DFT results

We ran rev-vdW-DF2 with spin-orbit coupling on a van der Waals stack of two oppositely oriented ZrSe₂ monolayers in the AbC AcB arrangement (vertical pressure Pz = 4 GPa, site labels in bottom-up order, uppercase anions) (remark: not checked against measurements) and found that its valence band maximum relative to the vacuum above (at Γ) is -5.501 eV, its share of the valence band maximum on layer 1 from the bottom is 68 %, its share of the valence band maximum on layer 2 from the bottom is 32 %, its conduction band minimum relative to the vacuum above (at M) is -5.301 eV, its share of the conduction band minimum on layer 1 from the bottom is 12 % and its share of the conduction band minimum on layer 2 from the bottom is 88 %.